r2SCAN+D3(BJ)-ATM predicts that AuPtRuV (space group Pmmm, #47) ((100) in-plane biaxial strain of -3%) (remark: doubtful) has a calculated electronic band gap of 0.00 eV.